At the r2SCAN level, dissolved Sb in NbSi₂ (niobium silicide) [P6₂22] (chemical-potential range limited by precipitation of the pure elements or by vacancies forming spontaneously, without other compounds as competing phases) (remark: this method missed its lab check) shows an equilibrium activation energy Q for diffusion via Si vacancies in the Nb-rich limit, measured from its lowest-energy site of 2.15 eV and an equilibrium activation energy Q for diffusion via Si vacancies in the Si-rich limit, measured from its lowest-energy site of 2.95 eV.
According to PBEsol on r2SCAN geometries, dissolved Na in RhSi [Pnma] (rich limits set by the pure elements or spontaneous vacancies, ignoring other compounds) (remark: the same calculation in r2SCAN missed its lab check; this route is in doubt) has an equilibrium activation energy Q for diffusion via Si vacancies in the Rh-rich limit, measured from its lowest-energy site of 2.20 eV and an equilibrium activation energy Q for diffusion via Si vacancies in the Si-rich limit, measured from its lowest-energy site of 5.57 eV.